{"formula": "inverse perovskite PbBa3O", "sg": "Pm-3m, no. 221", "case": "r2SCAN-relaxed structure", "xc": "DFT-PBEsol", "remark": "without dispersion, so weakly bound layers or chains may lie too far apart; its Fermi surface is small, so slight doping could change this greatly; it has a gap, or nearly one, in some functional, so may be no metal", "⟨v_F⟩ [×10⁵ m/s]": 3.77}
{"formula": "body-centered cubic Li", "case": "r2SCAN-relaxed structure", "xc": "DFT-HSE06", "⟨v_F⟩ [×10⁵ m/s]": 10.4}
{"formula": "MoP2", "sg": "Cmc21", "case": "r2SCAN structure, axes a < c < b", "xc": "DFT-HSE06", "⟨v_F⟩ [×10⁵ m/s]": 4.38}
{"formula": "Ni3Si", "sg": "Pm-3m, no. 221", "case": "r2SCAN-relaxed structure", "xc": "DFT-r2SCAN", "⟨v_F⟩ [×10⁵ m/s]": 1.89}
{"formula": "NiMg2La", "sg": "Cmcm, no. 63", "case": "r2SCAN-relaxed structure, a < c < b", "xc": "DFT-r2SCAN", "⟨v_F⟩ [×10⁵ m/s]": 4.07}
{"formula": "Sn3AuNa2", "sg": "P63/mmc, no. 194", "case": "r2SCAN-relaxed structure", "xc": "LAK", "⟨v_F⟩ [×10⁵ m/s]": 5.76}
{"formula": "InNb2C MAX phase", "case": "r2SCAN-relaxed structure", "xc": "LAK", "⟨v_F⟩ [×10⁵ m/s]": 5.52}
{"formula": "CuZrSi2", "sg": "P4/nmm, no. 129", "case": "r2SCAN-relaxed structure", "xc": "DFT-HSE06", "⟨v_F⟩ [×10⁵ m/s]": 6.98}
{"formula": "C11b PdTi2", "case": "r2SCAN-relaxed structure", "xc": "r2SCAN+SOC", "⟨v_F⟩ [×10⁵ m/s]": 4.80}
{"formula": "In2PdLa", "sg": "Cmcm, no. 63", "case": "r2SCAN-relaxed structure, a < c < b", "xc": "LAK", "⟨v_F⟩ [×10⁵ m/s]": 3.97}
{"formula": "CaNi2As2", "sg": "I4/mmm", "case": "r2SCAN structure", "xc": "r2SCAN+SOC", "⟨v_F⟩ [×10⁵ m/s]": 5.67}
{"formula": "Y3ReB7", "sg": "Cmcm", "case": "r2SCAN structure, axes a < c < b", "xc": "DFT-r2SCAN", "⟨v_F⟩ [×10⁵ m/s]": 2.43}
{"formula": "Be2Ta3", "sg": "P4/mbm, no. 127", "case": "r2SCAN-relaxed structure", "xc": "DFT-r2SCAN", "⟨v_F⟩ [×10⁵ m/s]": 4.41}
{"formula": "V2IrB2", "sg": "Pnnm", "case": "r2SCAN structure, axes c < a < b", "xc": "r2SCAN+SOC", "⟨v_F⟩ [×10⁵ m/s]": 2.97}
{"formula": "SnNi2Lu6", "sg": "Immm, no. 71", "case": "r2SCAN-optimized geometry with lattice parameters a < b < c", "xc": "DFT-r2SCAN", "⟨v_F⟩ [×10⁵ m/s]": 2.02}
{"formula": "ScRhGe", "sg": "Pnma", "case": "r2SCAN structure, axes b < a < c", "xc": "r2SCAN+SOC", "⟨v_F⟩ [×10⁵ m/s]": 3.78}
{"formula": "C15 Au2Na", "case": "r2SCAN-relaxed structure", "xc": "r2SCAN+SOC", "⟨v_F⟩ [×10⁵ m/s]": 9.95}
{"formula": "Hf3Si2", "sg": "P4/mbm, no. 127", "case": "r2SCAN-relaxed structure", "xc": "DFT-PBEsol", "⟨v_F⟩ [×10⁵ m/s]": 3.58}
{"formula": "koutekite (Cu5As2)", "case": "at the r2SCAN equilibrium geometry, lattice constants ordered c < a < b", "xc": "DFT-r2SCAN", "⟨v_F⟩ [×10⁵ m/s]": 6.58}
{"formula": "La5Cu4P4O4Cl2", "sg": "I4/mmm", "case": "r2SCAN structure", "xc": "LAK", "⟨v_F⟩ [×10⁵ m/s]": 4.60}
{"formula": "Al2Pd2La", "sg": "P4/nmm, no. 129", "case": "r2SCAN-relaxed structure", "xc": "DFT-r2SCAN", "⟨v_F⟩ [×10⁵ m/s]": 4.86}
{"formula": "shandite-type In2Ni3S2", "case": "r2SCAN-relaxed structure", "xc": "LAK", "⟨v_F⟩ [×10⁵ m/s]": 4.82}
{"formula": "CuHfSiAs", "sg": "P4/nmm, no. 129", "case": "r2SCAN-relaxed structure", "xc": "DFT-PBEsol", "⟨v_F⟩ [×10⁵ m/s]": 7.01}
{"formula": "Sn2ZnY", "sg": "P4/nmm, no. 129", "case": "r2SCAN-relaxed structure", "xc": "LAK", "⟨v_F⟩ [×10⁵ m/s]": 8.55}
{"formula": "Re2SbO6", "sg": "C2/c, no. 15", "case": "r2SCAN-optimized geometry with lattice parameters b < c < a", "xc": "r2SCAN+SOC", "⟨v_F⟩ [×10⁵ m/s]": 3.23}
{"formula": "SnZnLa", "sg": "P63/mmc, no. 194", "case": "r2SCAN-relaxed structure", "xc": "LAK", "⟨v_F⟩ [×10⁵ m/s]": 4.44}
{"formula": "Cd2Sr", "sg": "Imma, no. 74", "case": "r2SCAN-optimized geometry with lattice parameters a < b < c", "xc": "LAK", "⟨v_F⟩ [×10⁵ m/s]": 6.10}
{"formula": "Nb3S4", "sg": "P63/m, no. 176", "case": "r2SCAN-relaxed structure", "xc": "DFT-HSE06", "⟨v_F⟩ [×10⁵ m/s]": 3.72}
{"formula": "AuAgCs2Cl6", "sg": "Fm-3m, no. 225", "case": "r2SCAN-relaxed structure", "xc": "DFT-r2SCAN", "remark": "without dispersion, so weakly bound layers or chains may lie too far apart", "⟨v_F⟩ [×10⁵ m/s]": 6.11}
{"formula": "bcc Hg", "case": "r2SCAN-relaxed structure", "xc": "DFT-r2SCAN", "remark": "the lattice has imaginary phonons at 295 K in one or more functionals", "⟨v_F⟩ [×10⁵ m/s]": 12.3}
{"formula": "fcc Cs", "case": "r2SCAN-relaxed structure", "xc": "DFT-HSE06", "⟨v_F⟩ [×10⁵ m/s]": 6.80}
{"formula": "Chevrel-phase Mo6LaS8", "case": "r2SCAN-relaxed structure", "xc": "DFT-r2SCAN", "⟨v_F⟩ [×10⁵ m/s]": 1.66}